Relaxed structures from a DFT study of Mg on Al's site next to Y on Al's site in Al2O3 (R-3c)

They can include metastable forms and reference structures, such as a clean host or a free molecule. Learned potentials proposed many of the starting structures, and made any amorphous part.

A periodic cell (Al74MgO114Y, net moment 1 μB), relaxed in DD-r2SCAN (32.2% exact exchange):
190
Lattice="4.7188 10.8976 -4.2966 7.0782 -9.5354 -4.2966 -11.797 -1.3622 -4.2966" pbc="T T T"
O -0.724 -1.469 -11.818
O 1.633 0.115 -11.821
O -0.911 1.366 -11.827
Al -0.003 0.004 -10.986
Al 0.001 -2.724 -10.506
Al -2.351 1.366 -10.502
Al 2.351 1.368 -10.509
O -1.64 -5.334 -9.656
O -3.811 -4.07 -9.651
O 0.897 -4.086 -9.664
O -1.634 -2.834 -9.665
O 3.08 -2.832 -9.668
O 0.718 -1.258 -9.684
O -3.996 -1.248 -9.67
O 5.437 -1.244 -9.667
O -1.453 -0.017 -9.687
O 3.276 0.003 -9.683
O 0.714 1.247 -9.678
O -3.991 1.251 -9.668
O 5.446 1.251 -9.676
O -1.634 2.838 -9.667
O 3.1 2.833 -9.69
O -3.802 4.087 -9.666
O 0.918 4.078 -9.67
O -1.643 5.348 -9.677
Al 2.354 -1.356 -8.873
Al -0.011 -5.455 -8.831
Al -4.725 -5.437 -8.822
Al -2.361 -1.369 -8.833
Al 7.082 -1.317 -8.832
Al -4.713 2.727 -8.83
Al -0.002 2.721 -8.785
Al 4.727 2.722 -8.839
Al -2.357 6.812 -8.832
Al -4.719 -8.164 -8.351
Al -2.366 -4.094 -8.351
Al 2.326 -4.094 -8.364
Al -4.705 0.008 -8.357
Al -0.01 -0.012 -8.374
Al 4.73 -0.01 -8.379
Al 9.445 0.009 -8.355
Al -2.349 4.093 -8.353
Al 2.37 4.082 -8.369
Al -4.724 8.172 -8.345
O 1.653 -0.153 -7.573
O -0.777 1.428 -7.568
O 1.509 2.677 -7.587
O -0.919 -9.534 -7.529
O -3.084 -8.283 -7.529
O -5.448 -6.7 -7.519
O -0.73 -6.709 -7.526
O -3.28 -5.451 -7.515
O 1.432 -5.457 -7.517
O -5.447 -4.2 -7.52
O -0.734 -4.213 -7.517
O 3.973 -4.188 -7.517
O -3.072 -2.622 -7.514
O 1.608 -2.643 -7.535
O 6.352 -2.592 -7.509
O -5.576 -1.382 -7.51
O -0.912 -1.376 -7.521
O 3.807 -1.376 -7.527
O 8.525 -1.335 -7.508
O -3.085 -0.127 -7.523
O 6.356 -0.101 -7.523
O -5.436 1.476 -7.523
O 4.032 1.458 -7.542
O 8.721 1.48 -7.525
O -3.291 2.728 -7.533
O 6.17 2.724 -7.515
O -5.442 3.979 -7.514
O -0.716 4.03 -7.549
O 4.01 3.98 -7.535
O 8.721 3.978 -7.519
O -7.792 5.569 -7.512
O -3.084 5.562 -7.516
O 1.648 5.572 -7.533
O -5.627 6.809 -7.506
O -0.92 6.83 -7.525
O -3.084 8.066 -7.519
Al 2.419 1.336 -6.759
Al -7.076 -6.813 -6.675
Al -2.365 -6.815 -6.685
Al 2.343 -6.812 -6.668
Al -0.032 -2.758 -6.68
Al -4.7 -2.742 -6.675
Al 4.723 -2.727 -6.677
Al 9.448 -2.688 -6.667
Al -7.064 1.361 -6.678
Al -2.408 1.35 -6.712
Al 7.085 1.367 -6.684
Al -4.721 5.449 -6.683
Al 4.724 5.446 -6.679
Al 0.009 5.493 -6.704
Al -2.361 9.542 -6.693
Al 2.305 -1.466 -6.28
Al 2.36 -9.523 -6.207
Al -4.721 -5.463 -6.2
Al -0.007 -5.468 -6.208
Al 4.696 -5.452 -6.201
Al -7.069 -1.359 -6.176
Al -2.351 -1.36 -6.204
Al 7.081 -1.355 -6.207
Al -4.725 2.719 -6.202
Al 4.72 2.735 -6.205
Al -9.465 2.758 -6.212
Al -2.359 6.814 -6.21
Al 2.359 6.825 -6.2
Al 7.083 6.8 -6.202
Y 0.059 2.647 -5.832
O 3.217 -0.013 -5.545
O 3.082 -8.062 -5.361
O 0.916 -6.818 -5.371
O 5.631 -6.808 -5.385
O -1.638 -5.564 -5.376
O 3.075 -5.56 -5.358
O 7.784 -5.543 -5.357
O -8.709 -3.982 -5.37
O -4 -3.984 -5.371
O 0.715 -4.015 -5.365
O 5.438 -3.978 -5.381
O -6.16 -2.723 -5.369
O -1.452 -2.739 -5.372
O 3.264 -2.745 -5.381
O 0.726 -1.565 -5.371
O -8.715 -1.478 -5.365
O -3.984 -1.482 -5.362
O 5.437 -1.466 -5.364
O -1.6 0.126 -5.38
O 1.194 0.951 -5.388
O -3.87 1.306 -5.388
O -8.544 1.36 -5.404
O 5.636 1.358 -5.369
O -6.365 2.61 -5.372
O 3.072 2.64 -5.431
O -4.04 4.214 -5.362
O 5.449 4.198 -5.369
O -1.442 5.454 -5.372
O 3.314 5.485 -5.364
O 5.458 6.705 -5.361
O 0.713 6.805 -5.387
O 3.085 8.295 -5.366
O 0.923 9.566 -5.369
O -6.362 0.107 -5.34
O -1.937 2.627 -5.348
O 0.866 4.473 -5.343
Al 4.721 -8.17 -4.535
Al -2.365 -4.095 -4.533
Al 2.354 -4.102 -4.524
Al 0.041 -0.124 -4.484
Al -9.439 0.002 -4.539
Al -4.735 -0.021 -4.528
Al -2.424 4.139 -4.509
Al 2.434 4.133 -4.516
Al 4.717 8.167 -4.523
Al 4.812 0 -4.45
Al 0.001 -2.772 -4.052
Al -4.712 -2.722 -4.059
Al 4.711 -2.732 -4.056
Al -7.078 1.36 -4.058
Al -2.41 1.367 -4.062
Al 0.037 5.518 -4.051
Al 4.74 5.465 -4.056
Al 2.364 -6.816 -4.05
Mg 2.379 1.389 -3.873
O -0.683 1.304 -3.333
O 1.544 2.977 -3.257
O -0.919 4.095 -3.274
O 1.64 -5.351 -3.213
O -0.913 -4.096 -3.217
O 3.806 -4.092 -3.224
O 1.638 -2.865 -3.214
O -3.078 -2.83 -3.228
O -5.438 -1.255 -3.22
O -0.745 -1.283 -3.225
O 3.998 -1.255 -3.227
O -3.274 0.003 -3.221
O 4.129 1.217 -3.193
O -5.447 1.251 -3.21
O -3.11 2.841 -3.182
O 3.814 4.091 -3.226
O 1.659 5.414 -3.186
O 1.397 -0.12 -3.148
Al -2.365 -1.361 -2.385
Al 2.365 -1.398 -2.364
Al -0.019 2.752 -2.372
Al 0.03 -0.029 -1.89
O -1.621 -0.092 -1.096
O 0.723 1.482 -1.096
O 0.914 -1.386 -1.034

A periodic cell (Al74MgO114Y, charge -1), relaxed in DD-r2SCAN (32.2% exact exchange):
190
Lattice="4.7188 10.8976 -4.2966 7.0782 -9.5354 -4.2966 -11.797 -1.3622 -4.2966" pbc="T T T"
O -0.727 -1.474 -11.796
O 1.634 0.11 -11.803
O -0.914 1.362 -11.807
Al 0 0 -10.979
Al 0.003 -2.726 -10.498
Al -2.359 1.364 -10.503
Al 2.36 1.364 -10.507
O -1.643 -5.33 -9.664
O -3.806 -4.074 -9.659
O 0.911 -4.095 -9.671
O -1.631 -2.823 -9.651
O 3.084 -2.836 -9.683
O -3.993 -1.255 -9.683
O 0.719 -1.251 -9.656
O 5.438 -1.25 -9.668
O -1.442 0.001 -9.658
O 3.262 -0.002 -9.658
O 0.722 1.248 -9.665
O 5.438 1.246 -9.668
O -3.994 1.255 -9.673
O -1.629 2.832 -9.659
O 3.088 2.839 -9.685
O -3.796 4.085 -9.664
O 0.909 4.096 -9.69
O -1.637 5.34 -9.666
Al -0.008 -5.45 -8.833
Al -4.717 -5.445 -8.827
Al -2.371 -1.35 -8.836
Al 2.355 -1.376 -8.838
Al 7.076 -1.352 -8.829
Al -4.712 2.724 -8.829
Al 0.021 2.732 -8.847
Al 4.716 2.718 -8.833
Al -2.365 6.812 -8.832
Al -4.719 -8.17 -8.357
Al -2.361 -4.088 -8.361
Al 2.367 -4.106 -8.371
Al -4.744 -0.008 -8.365
Al 0.004 0.007 -8.356
Al 4.715 0.001 -8.358
Al 9.441 0 -8.35
Al -2.36 4.093 -8.363
Al 2.374 4.105 -8.373
Al -4.726 8.175 -8.349
O 1.654 -2.643 -7.567
O -3.11 -0.116 -7.561
O 1.454 2.763 -7.592
O 4.021 3.993 -7.555
O -0.919 -9.537 -7.511
O -3.086 -8.286 -7.516
O -5.442 -6.701 -7.508
O -0.731 -6.706 -7.521
O 1.442 -5.462 -7.529
O -3.274 -5.441 -7.52
O -5.445 -4.206 -7.52
O -0.726 -4.209 -7.524
O 3.998 -4.199 -7.525
O -3.083 -2.62 -7.517
O 6.362 -2.61 -7.522
O -5.603 -1.394 -7.529
O 3.818 -1.385 -7.541
O -0.895 -1.345 -7.46
O 8.521 -1.349 -7.508
O 1.613 -0.107 -7.469
O 6.352 -0.11 -7.524
O -5.434 1.484 -7.524
O -0.733 1.464 -7.49
O 4.009 1.478 -7.536
O 8.719 1.472 -7.514
O -3.277 2.738 -7.523
O 6.178 2.718 -7.52
O -5.442 3.985 -7.517
O -0.725 4.003 -7.529
O 8.719 3.973 -7.512
O -7.796 5.563 -7.507
O -3.081 5.559 -7.524
O 1.635 5.57 -7.529
O -5.632 6.811 -7.503
O -0.92 6.82 -7.524
O -3.087 8.06 -7.511
Al -7.075 -6.813 -6.684
Al -2.372 -6.813 -6.691
Al 2.351 -6.813 -6.676
Al 0.034 -2.785 -6.686
Al -4.737 -2.74 -6.684
Al 4.743 -2.744 -6.685
Al 9.437 -2.71 -6.683
Al -7.069 1.364 -6.68
Al -2.419 1.365 -6.69
Al 7.085 1.355 -6.684
Al 4.724 5.438 -6.676
Al -4.716 5.456 -6.686
Al 0.005 5.488 -6.683
Al -2.363 9.535 -6.683
Al 2.4 1.435 -6.646
Al -0.008 2.826 -6.254
Al 2.354 -9.536 -6.204
Al -0.009 -5.494 -6.208
Al -4.723 -5.449 -6.212
Al 4.717 -5.449 -6.203
Al -7.067 -1.351 -6.206
Al -2.424 -1.399 -6.23
Al 2.44 -1.406 -6.242
Al 7.075 -1.36 -6.206
Al -9.455 2.737 -6.215
Al -4.747 2.749 -6.207
Al 4.759 2.74 -6.214
Al -2.363 6.816 -6.21
Al 2.363 6.808 -6.197
Al 7.08 6.801 -6.205
O 1.033 1.667 -5.462
O 3.089 -8.068 -5.365
O 0.921 -6.837 -5.378
O -1.65 -5.557 -5.381
O 3.084 -5.57 -5.367
O 0.711 -4.088 -5.351
O -8.714 -3.989 -5.362
O -4 -3.978 -5.375
O 5.457 -3.982 -5.375
O 3.311 -2.768 -5.383
O -6.175 -2.734 -5.372
O -1.439 -2.719 -5.365
O 0.882 -1.765 -5.407
O -4.034 -1.489 -5.371
O 5.442 -1.475 -5.375
O -1.933 0.118 -5.405
O 3.088 0.075 -5.414
O -8.529 1.361 -5.37
O -3.88 1.42 -5.351
O 5.647 1.354 -5.38
O -6.373 2.622 -5.372
O -1.638 2.614 -5.371
O 3.18 2.701 -5.421
O -3.992 4.206 -5.376
O 5.467 4.211 -5.376
O 0.722 4.269 -5.389
O -1.451 5.461 -5.375
O 3.279 5.454 -5.366
O 0.716 6.731 -5.38
O 5.443 6.699 -5.363
O 0.908 9.539 -5.365
O 5.623 -6.792 -5.345
O 7.794 -5.542 -5.342
O -8.694 -1.482 -5.339
O -6.347 0.114 -5.341
O 3.066 8.265 -5.337
Y 0.05 0.018 -4.813
Al 4.728 -8.177 -4.536
Al -2.366 -4.081 -4.531
Al 2.36 -4.105 -4.534
Al -9.444 -0.004 -4.544
Al -4.725 0.007 -4.529
Al 4.693 0.006 -4.53
Al -2.351 4.094 -4.532
Al 2.362 4.068 -4.543
Al 4.715 8.168 -4.524
Al 2.367 -6.82 -4.057
Al -4.728 -2.718 -4.062
Al 4.717 -2.728 -4.063
Al -7.084 1.355 -4.06
Al 4.714 5.447 -4.057
Al 0.015 5.458 -4.06
Al 0.012 -2.789 -4.026
Al -2.416 1.383 -4.033
Mg 2.412 1.41 -3.963
O 1.649 -5.358 -3.21
O -0.922 -4.113 -3.212
O 3.815 -4.098 -3.224
O 1.65 -2.874 -3.202
O -3.093 -2.837 -3.223
O -0.746 -1.355 -3.154
O -5.45 -1.257 -3.217
O 3.996 -1.267 -3.221
O -3.299 -0.002 -3.206
O 4.133 1.233 -3.18
O -5.454 1.252 -3.206
O -0.805 1.294 -3.15
O -3.101 2.852 -3.215
O 1.592 2.964 -3.183
O -0.924 4.103 -3.223
O 3.813 4.095 -3.213
O 1.641 5.394 -3.227
O 1.447 -0.051 -3.098
Al -2.367 -1.375 -2.372
Al 2.366 -1.375 -2.363
Al -0.008 2.739 -2.378
Al 0.006 -0.023 -1.928
O -1.637 -0.123 -1.059
O 0.712 1.479 -1.06
O 0.913 -1.38 -1.027

A periodic cell (Al74MgO114Y, net moment 1 μB), relaxed in r2SCAN:
190
Lattice="4.7594 10.9914 -4.332 7.1392 -9.6175 -4.332 -11.8986 -1.3739 -4.332" pbc="T T T"
O -0.729 -1.482 -11.913
O 1.648 0.115 -11.918
O -0.919 1.377 -11.924
Al -0.002 0.004 -11.078
Al 0.002 -2.746 -10.587
Al -2.372 1.377 -10.586
Al 2.374 1.379 -10.594
O -4.03 -1.259 -9.752
O 0.726 -1.268 -9.759
O -1.464 -0.017 -9.767
O 3.305 0.003 -9.761
O 0.722 1.256 -9.759
O 5.495 1.262 -9.759
O 3.128 2.858 -9.772
O -1.656 5.393 -9.755
O -1.653 -5.38 -9.735
O -3.843 -4.106 -9.73
O 0.906 -4.118 -9.739
O -1.648 -2.858 -9.744
O 3.108 -2.855 -9.744
O 5.486 -1.255 -9.748
O -4.025 1.261 -9.748
O -1.647 2.863 -9.746
O -3.834 4.121 -9.745
O 0.927 4.112 -9.749
Al -4.765 -5.486 -8.897
Al -0.01 -5.501 -8.904
Al -2.382 -1.379 -8.908
Al 2.375 -1.367 -8.938
Al 7.144 -1.329 -8.907
Al -4.754 2.747 -8.905
Al 0.002 2.741 -8.867
Al 4.769 2.747 -8.916
Al -2.378 6.873 -8.907
Al -4.758 -8.236 -8.419
Al -2.384 -4.128 -8.416
Al 2.347 -4.124 -8.425
Al -4.757 0 -8.424
Al -0.008 -0.013 -8.44
Al 4.775 -0.005 -8.447
Al 9.527 0.008 -8.42
Al -2.373 4.128 -8.422
Al 2.392 4.115 -8.435
Al -4.764 8.241 -8.413
O 1.526 2.693 -7.651
O -0.926 -9.616 -7.591
O -3.109 -8.355 -7.591
O -5.493 -6.759 -7.58
O -0.734 -6.765 -7.588
O -3.306 -5.498 -7.577
O 1.446 -5.501 -7.578
O -5.494 -4.238 -7.583
O -0.737 -4.245 -7.577
O 4.011 -4.224 -7.578
O 1.633 -2.656 -7.586
O -3.1 -2.644 -7.577
O 6.409 -2.616 -7.571
O -5.636 -1.399 -7.582
O -0.92 -1.386 -7.581
O 3.848 -1.388 -7.598
O 8.6 -1.349 -7.57
O -3.115 -0.129 -7.587
O 1.668 -0.148 -7.628
O 6.413 -0.103 -7.586
O -0.786 1.443 -7.634
O -5.483 1.489 -7.585
O 4.073 1.476 -7.611
O 8.796 1.492 -7.587
O 6.226 2.75 -7.579
O -3.318 2.751 -7.594
O -5.488 4.013 -7.575
O 4.047 4.016 -7.598
O 8.797 4.012 -7.581
O -0.72 4.067 -7.614
O -7.858 5.616 -7.572
O -3.11 5.61 -7.577
O 1.663 5.619 -7.594
O -5.675 6.867 -7.565
O -0.928 6.889 -7.588
O -3.11 8.135 -7.581
Al 2.46 1.336 -6.802
Al -2.431 1.359 -6.77
Al 0.011 5.548 -6.759
Al -2.381 9.624 -6.752
Al -7.136 -6.872 -6.734
Al -2.383 -6.874 -6.742
Al 2.363 -6.869 -6.725
Al -4.746 -2.763 -6.738
Al -0.024 -2.775 -6.735
Al 4.766 -2.752 -6.73
Al 9.53 -2.714 -6.723
Al -7.126 1.371 -6.736
Al 7.146 1.38 -6.742
Al -4.761 5.496 -6.737
Al 4.765 5.493 -6.735
Al 2.381 -9.604 -6.258
Al -0.006 -5.512 -6.257
Al -2.374 -1.377 -6.255
Al 2.341 -1.45 -6.302
Al 7.144 -1.367 -6.256
Al -4.767 2.744 -6.251
Al -9.544 2.777 -6.261
Al 4.762 2.76 -6.258
Al -2.38 6.874 -6.259
Al 7.144 6.859 -6.25
Al -4.759 -5.509 -6.249
Al 4.739 -5.501 -6.249
Al -7.13 -1.37 -6.239
Al 2.382 6.882 -6.248
Y 0.057 2.683 -5.903
O 3.217 0.01 -5.568
O 3.095 2.663 -5.48
O 3.11 -8.13 -5.406
O 0.925 -6.875 -5.417
O 5.681 -6.868 -5.43
O -1.652 -5.612 -5.42
O 3.104 -5.607 -5.401
O 7.853 -5.593 -5.402
O -8.785 -4.017 -5.413
O -4.034 -4.018 -5.416
O 0.724 -4.047 -5.407
O 5.487 -4.014 -5.425
O -1.465 -2.763 -5.417
O 3.297 -2.767 -5.422
O -6.214 -2.747 -5.416
O 0.729 -1.572 -5.409
O -8.79 -1.491 -5.411
O -4.021 -1.495 -5.408
O 5.487 -1.484 -5.41
O -6.416 0.107 -5.386
O -1.624 0.123 -5.423
O 1.158 0.97 -5.432
O -3.902 1.32 -5.431
O -8.615 1.373 -5.445
O 5.684 1.373 -5.418
O -6.419 2.634 -5.416
O -1.948 2.648 -5.392
O 5.496 4.234 -5.413
O -4.073 4.252 -5.406
O 0.872 4.511 -5.386
O -1.453 5.501 -5.418
O 3.341 5.529 -5.407
O 5.505 6.762 -5.404
O 0.72 6.862 -5.431
O 3.111 8.365 -5.408
O 0.931 9.648 -5.413
Al 4.762 -8.241 -4.574
Al -2.386 -4.131 -4.573
Al 2.376 -4.135 -4.564
Al -9.518 0.001 -4.581
Al -4.778 -0.021 -4.569
Al 2.455 4.161 -4.552
Al 4.758 8.236 -4.56
Al 0.017 -0.132 -4.51
Al 4.814 0.003 -4.52
Al -2.444 4.174 -4.548
Al 2.386 -6.873 -4.081
Al 0.001 -2.798 -4.083
Al 4.751 -2.754 -4.084
Al -4.753 -2.745 -4.094
Al -7.139 1.372 -4.091
Al -2.434 1.381 -4.094
Al 4.781 5.511 -4.087
Al 0.037 5.563 -4.079
Mg 2.407 1.377 -3.93
O -0.698 1.31 -3.353
O -3.106 -2.856 -3.255
O 4.028 -1.268 -3.254
O 1.565 2.989 -3.286
O -0.925 4.128 -3.3
O 3.848 4.125 -3.253
O 1.656 -5.396 -3.239
O -0.921 -4.132 -3.242
O 3.84 -4.128 -3.249
O 1.651 -2.89 -3.239
O -5.485 -1.266 -3.248
O -0.757 -1.301 -3.248
O 1.397 -0.12 -3.174
O -3.303 0.002 -3.248
O 4.163 1.231 -3.218
O -5.493 1.263 -3.238
O -3.136 2.868 -3.21
O 1.673 5.456 -3.211
Al -2.389 -1.375 -2.404
Al 2.383 -1.408 -2.388
Al -0.013 2.771 -2.397
Al 0.031 -0.031 -1.896
O -1.635 -0.095 -1.102
O 0.729 1.493 -1.102
O 0.922 -1.399 -1.04

A periodic cell (Al74MgO114Y, charge -1), relaxed in r2SCAN:
190
Lattice="4.7594 10.9914 -4.332 7.1392 -9.6175 -4.332 -11.8986 -1.3739 -4.332" pbc="T T T"
O -0.733 -1.487 -11.893
O 1.649 0.112 -11.901
O -0.921 1.374 -11.904
Al 0 0 -11.071
Al 0.003 -2.749 -10.583
Al -2.379 1.376 -10.587
Al 2.381 1.375 -10.591
O 0.919 -4.13 -9.751
O 3.111 -2.861 -9.763
O -4.028 -1.266 -9.762
O -4.028 1.266 -9.752
O 3.114 2.864 -9.765
O 0.917 4.131 -9.77
O -1.657 -5.376 -9.744
O -3.839 -4.109 -9.738
O -1.645 -2.848 -9.73
O 0.725 -1.261 -9.736
O 5.485 -1.261 -9.748
O -1.455 0.001 -9.738
O 3.29 -0.002 -9.737
O 0.728 1.258 -9.745
O 5.485 1.256 -9.747
O -1.643 2.857 -9.739
O -3.829 4.12 -9.744
O -1.651 5.386 -9.746
Al -4.758 -5.492 -8.901
Al -0.008 -5.497 -8.908
Al -2.392 -1.361 -8.911
Al 2.375 -1.389 -8.913
Al 7.137 -1.364 -8.903
Al -4.752 2.747 -8.904
Al 4.756 2.742 -8.908
Al 0.021 2.755 -8.922
Al -2.386 6.871 -8.906
Al -4.76 -8.24 -8.424
Al -2.381 -4.123 -8.427
Al 2.387 -4.142 -8.438
Al -4.784 -0.008 -8.432
Al 0.004 0.007 -8.422
Al 4.756 0.001 -8.424
Al 9.523 0 -8.417
Al -2.38 4.128 -8.43
Al 2.394 4.14 -8.44
Al -4.767 8.245 -8.416
O 1.466 2.786 -7.653
O -0.927 -9.619 -7.573
O -3.113 -8.357 -7.578
O -5.489 -6.759 -7.57
O -0.737 -6.764 -7.583
O -3.302 -5.488 -7.582
O 1.455 -5.509 -7.591
O -5.492 -4.242 -7.582
O -0.732 -4.245 -7.586
O 4.032 -4.235 -7.587
O 1.669 -2.665 -7.629
O -3.109 -2.643 -7.578
O 6.416 -2.633 -7.584
O -5.651 -1.405 -7.591
O 3.851 -1.397 -7.603
O 8.594 -1.36 -7.57
O -3.136 -0.117 -7.623
O 6.406 -0.111 -7.585
O -5.481 1.497 -7.586
O -0.74 1.477 -7.553
O 4.043 1.491 -7.598
O 8.794 1.485 -7.576
O 6.23 2.742 -7.582
O -3.305 2.761 -7.586
O -5.488 4.019 -7.579
O -0.731 4.037 -7.591
O 4.056 4.027 -7.618
O 8.794 4.007 -7.573
O -7.863 5.611 -7.569
O -3.108 5.607 -7.586
O 1.649 5.618 -7.59
O -5.68 6.87 -7.565
O -0.928 6.879 -7.586
O -3.113 8.13 -7.573
O -0.903 -1.357 -7.523
O 1.627 -0.107 -7.531
Al -7.136 -6.872 -6.741
Al -2.392 -6.871 -6.748
Al 2.371 -6.872 -6.733
Al -4.778 -2.763 -6.741
Al 0.034 -2.808 -6.743
Al 4.783 -2.767 -6.742
Al 9.518 -2.733 -6.74
Al -7.13 1.376 -6.738
Al -2.439 1.377 -6.747
Al 2.42 1.447 -6.702
Al 7.146 1.367 -6.74
Al -4.756 5.503 -6.743
Al 0.005 5.535 -6.74
Al 4.765 5.485 -6.733
Al -2.383 9.617 -6.74
Al 2.374 -9.618 -6.253
Al -4.764 -5.496 -6.261
Al -0.008 -5.54 -6.256
Al 4.758 -5.497 -6.252
Al -7.128 -1.362 -6.255
Al -2.443 -1.411 -6.279
Al 2.461 -1.416 -6.291
Al 7.136 -1.372 -6.255
Al -9.537 2.76 -6.265
Al -4.787 2.772 -6.256
Al -0.009 2.849 -6.303
Al 4.799 2.764 -6.262
Al -2.383 6.875 -6.259
Al 7.141 6.86 -6.254
Al 2.383 6.867 -6.245
O 0.888 -1.778 -5.452
O 3.114 0.076 -5.459
O 1.041 1.679 -5.507
O 3.205 2.723 -5.465
O 3.115 -8.137 -5.409
O 0.929 -6.896 -5.422
O 5.672 -6.85 -5.389
O -1.664 -5.605 -5.425
O 3.11 -5.618 -5.411
O 7.861 -5.59 -5.386
O 0.717 -4.121 -5.395
O -8.789 -4.022 -5.407
O -4.034 -4.012 -5.419
O 5.504 -4.016 -5.419
O -6.228 -2.757 -5.416
O 3.339 -2.791 -5.427
O -1.451 -2.743 -5.41
O -8.77 -1.495 -5.383
O -4.068 -1.502 -5.415
O 5.489 -1.488 -5.419
O -6.402 0.115 -5.384
O -1.946 0.119 -5.449
O -8.602 1.372 -5.414
O -3.912 1.432 -5.396
O 5.695 1.366 -5.423
O -6.428 2.644 -5.416
O -1.652 2.637 -5.415
O -4.026 4.242 -5.42
O 5.514 4.248 -5.42
O 0.728 4.304 -5.433
O -1.463 5.508 -5.419
O 3.307 5.501 -5.41
O 0.723 6.788 -5.424
O 5.49 6.757 -5.407
O 3.092 8.337 -5.38
O 0.916 9.621 -5.409
Y 0.051 0.018 -4.853
Al 4.769 -8.248 -4.575
Al -2.387 -4.117 -4.57
Al 2.379 -4.14 -4.574
Al -9.525 -0.004 -4.584
Al -4.765 0.007 -4.568
Al 4.733 0.006 -4.569
Al -2.371 4.13 -4.572
Al 2.383 4.103 -4.582
Al 4.756 8.238 -4.563
Al 2.387 -6.879 -4.088
Al 0.011 -2.81 -4.056
Al 4.757 -2.751 -4.095
Al -4.769 -2.742 -4.093
Al -7.145 1.366 -4.091
Al -2.434 1.394 -4.064
Al 0.015 5.504 -4.091
Al 4.754 5.494 -4.088
Mg 2.431 1.42 -3.994
O 3.847 -4.133 -3.25
O 1.655 5.44 -3.253
O 1.663 -5.403 -3.236
O -0.93 -4.147 -3.238
O -3.119 -2.862 -3.249
O 1.663 -2.898 -3.229
O -0.754 -1.366 -3.18
O -5.497 -1.267 -3.243
O 4.03 -1.278 -3.248
O -3.327 -0.001 -3.233
O 4.167 1.243 -3.206
O -5.5 1.263 -3.232
O -0.81 1.305 -3.176
O -3.127 2.876 -3.241
O 1.607 2.989 -3.209
O -0.932 4.138 -3.25
O 3.846 4.13 -3.24
O 1.458 -0.052 -3.125
Al -2.388 -1.386 -2.394
Al 2.386 -1.387 -2.385
Al -0.007 2.762 -2.4
Al 0.006 -0.023 -1.944
O -1.651 -0.124 -1.068
O 0.719 1.492 -1.07
O 0.921 -1.392 -1.036
